r2SCAN meta-GGA gives tetragonal C4GePb5 (#119) ((001) biaxial strain, ε = +0.5%) (remark: without LO-TO splitting) a highest Γ-point phonon frequency of 505 cm-1.
DFT (PBEsol) gives cubic rubidium sodium iridium oxide (Rb2NaIrO6) (#225) (remark: without LO-TO splitting) a highest Γ-point phonon frequency of 774 cm-1.
HSE06 hybrid DFT gives Ta2NiAl3 (R-3m) (remark: without LO-TO splitting) a highest Γ-point phonon frequency of 552 cm-1.
DFT (PBEsol) gives hexagonal close-packed Rb (remark: without LO-TO splitting) a highest Γ-point phonon frequency of 50 cm-1.
SevenNet-l3i5 (machine-learned potential) predicts that orthorhombic TiMo5 intermetallic (#65) (remark: without LO-TO splitting) has a highest Γ-point phonon frequency of 217 cm-1.
r2SCAN meta-GGA predicts that tetragonal scandium indium aluminum nitride (ScInAl2N4) (#115) (under 2.5 GPa pressure) (remark: without LO-TO splitting) has a highest Γ-point phonon frequency of 769 cm-1.
MACE-MPA-0 (machine-learned potential) predicts that rhombohedral lithium scandium niobium oxide (LiSc2NbO6) (#146) (remark: without LO-TO splitting) has a highest Γ-point phonon frequency of 704 cm-1.
r2SCAN meta-GGA predicts that In2AlP2Sb (P3m1) (remark: without LO-TO splitting) has a highest Γ-point phonon frequency of 353 cm-1.
EAM (force field) predicts that Mo3Cu (P2/m) (on the lattice of Mo3Ag) (remark: without LO-TO splitting) has a highest Γ-point phonon frequency of 244 cm-1.
r2SCAN meta-GGA predicts that rhombohedral Ca2SSe (#166) ((0001) biaxial strain, ε = -0.75%) (remark: without LO-TO splitting) has a highest Γ-point phonon frequency of 271 cm-1.
PET-OMAD-S (machine-learned potential) gives rhombohedral Al3As4In2P (#160) (remark: without LO-TO splitting) a highest Γ-point phonon frequency of 377 cm-1.
HSE06 hybrid DFT gives cubic HfCu3 intermetallic (#221) (remark: without LO-TO splitting) a highest Γ-point phonon frequency of 162 cm-1.